formula  space group  functional  remark  mixing enthalpy with respect to R3m Ge2Si7C and R3m Pb2Si7C [meV atom⁻¹]
PbGeSi7C  Pm, no. 6  HSE06  doubtful: it includes the strain energy of another functional's geometry  -3.414